{"compound": "HfZrTa6Ge4", "space_group": "Amm2, no. 38", "method": "DFT-PBEsol", "formation energy [eV per atom]": -0.5}